{"compound": "MnMg3O4", "space_group": "No. 166", "system": "ion: Mg, by: vacancy, directions: 1", "method": "r2SCAN+U (on a learned potential's structures, which DFT didn't relax again where its forces were small, with any size correction from that potential's own relaxations)", "Mg vacancy migration barrier along the lowest-energy path [eV]": 1.917}